Calculated properties

According to LDA, a neutral O vacancy in Ba2LiOsO6 [Fm-3m] (30-atom cell) has an average outward relaxation of the first-neighbor shell around the defect of 0.143 Å and a largest displacement magnitude among host-lattice atoms of 0.403 Å.

At the PBE0@PBE level, Si2GeN4 [P21/m, #11] shows a calculated E_g of 6.13 eV.

At the PBE+D3(BJ) level, a sheet of InGaSSe [R3m] (3 layers) shows an energy of cleavage of 0.33 J/m^2.

According to LDA, the (11-20) surface of h-MgO [P63/mmc] (5.3 Å film) has an ionisation energy of 5.53 eV. Experiment gives MgO (Fm-3m) an ionisation energy of 9.1 eV (UPS).

At the PBE level, HfTiSi2 [Pmn21] shows a cell volume per atom of 16.0 Å3/atom.

According to LDA, monoclinic sodium azide has a calculated lowest direct bandgap of 4.271 eV.

According to PBE+D3(BJ), a sheet of ZrSnTe4 [P2/m] (1 layer) has a mean nearest-neighbour (NN) spacing of 2.910 Å, a vertical distance between the top and bottom atoms of 3.606 Å, a unit-cell parameter a of 3.930 Å and a unit cell dimension b of 7.151 Å.

According to LAK, ScInSi2O7 [C2, #5] has a calculated largest eigenvalue gap in the neighborhood of the Fermi level of 4.437 eV and a calculated ε(lowest unoccupied) − ε(highest occupied) of 4.437 eV.

At the r²SCAN+rVV10 level, As on the C site (AsC) (5-fold site) in rhombohedral aluminium carbide (under +1.5% of biaxial strain in the (0001) plane, 1 in 12) shows a calculated largest eigenvalue gap in the neighborhood of the Fermi level of 1.067 eV and a calculated ε(lowest unoccupied) − ε(highest occupied) of 0.000 eV. Measurements on undoped Al4C3 (R-3m) find a band gap of 3.0 eV (approximate value).

At the PBEsol level, RuPt2NiAl4 [Pmmm, #47] shows a bulk elastic modulus of 201 GPa.

According to PBEsol, Mg on the Ga site (MgGa) in zinc-blende gallium(III) phosphide [F-43m, #216] (25% Mg) (remark: doubtful) has a net spin magnetic moment per cell of 0.311 μ_B and a largest single-site spin moment (m_max) of 0.035 μ_B.

According to HSE06@PBE, a (010)-oriented surface of cadmium orthostannate (Cd2SnO4) [Pbam, #55] (14.9 Å film) has an electron affinity of 5.25 eV.

According to r²SCAN+D3(BJ), an atomically thin sheet of Si3As2P has an electron affinity of 3.88 eV.

At the rVV10 level, an atomically thin sheet of MoReS3Se [Pm, #6] (1 layer) shows a DOS near E_F (about ±0.2 eV) of 0.555 states/eV per atom.

At the PBEsol level, Ga on the Mg site (GaMg) in CaMgS2 [R-3m, #166] (1 in 7) shows a unit-cell parameter a of 3.835 Å, a c-axis lattice parameter of 18.75 Å, a ⟨d_NN⟩ (dopant site, 6-fold coordination) of 2.658 Å and a relative change in mean atomic volume of 0.524 %.

According to PBE, CoCu [P63/mmc] has a min. optical phonon freq. at Γ (imag. as negative) of 86.00 1/cm.

According to r²SCAN+D4, a (0001)-oriented surface of alpha-aluminium oxide [R-3c, #167] (8.7 Å film) (remark: doubtful: it includes the strain energy of another functional's geometry) has a surface energy per unit area of 2.01 J/m^2. Experiment gives Al2O3 (R-3c) a mean surface energy of 1 J/m² (from equilibrium with liquid nickel, sessile drop).

According to HSE06@PBE, GaAl2As3 [Imm2, #44] has a calculated lowest direct bandgap of 2.205 eV.

At the PBE level, Hf2RuNi [Fm-3m, #225] (remark: without LO-TO splitting) shows a maximum zone-center phonon frequency (no LO-TO splitting) of 161 1/cm.

According to PBE, SnGeSi [Cm, #8] has a cell volume per atom of 26.3 Å3/atom.

According to PBE, the (001) surface of FeSb2 [Pnnm] (8.3 Å film) has a DOS near E_F (about ±0.2 eV) of 0.917 states/eV per atom, a spin polarization near the Fermi level of -36.36 % and a largest single-site spin moment (m_max) of 2.291 μ_B.

According to r2SCAN, a (010)-oriented surface of Be2CdZnTe3Se [Cm, #8] (10.3 Å film) has an electron affinity of 3.38 eV.

According to HSE06, a neutral S vacancy (VS) in a sheet of platinum(IV) sulfide (PtS2) (under +2% of biaxial strain in its plane, 36-atom cell) (remark: doubtful) has an ionisation energy of 6.11 eV.

According to LDA, Ga4AlPAs4 [Cm] has a calculated E_g of 0.95 eV.